Computed values

* Bi3Se2S [P-3m1]: r2SCAN+D4, with independent particles 193 nm k value of the film 1.34, film refractive index at 193 nm 0.90
* V5C2 [C2/m]: r2SCAN, with independent particles 193 nm k value of the film 2.62, film refractive index at 193 nm 1.82
* Ruddlesden–Popper Sr3V2O7: r2SCAN+U with the gap of HSE06, with independent particles 193 nm k value of the film 1.12, film refractive index at 193 nm 2.09
* Fe3Co4Ge [Im-3m]: r2SCAN, with independent particles 193 nm k value of the film 1.96, film refractive index at 193 nm 1.68, thickness giving an optical density (OD) of 3 at a wavelength of 193 nm 55 nm
* BaCu2S2 [Pnma]: r2SCAN with the gap of HSE06, with independent particles 193 nm k value of the film 1.19, film refractive index at 193 nm 2.22
* SbTe2Se6 [P-1]: r2SCAN+rVV10 with the gap of HSE06, with independent particles 193 nm k value of the film 1.44, film refractive index at 193 nm 1.54
* pyrophanite (manganese metatitanate) [R-3]: r2SCAN+U with the gap of HSE06, with independent particles 193 nm k value of the film 1.00, film refractive index at 193 nm 2.41
* Ti3Cu2O [P4132]: r2SCAN+rVV10, with independent particles 193 nm k value of the film 1.85, film refractive index at 193 nm 1.08